## V_O near the SiO2/Si(001) interface, model 2, distance to interface 1 = 5.2 Å, in a-SiO2, Si coordination number 2
HSE results
remark: one site in one model; shallow levels aren't counted
stable charge state throughout the Si band gap: 0.00 e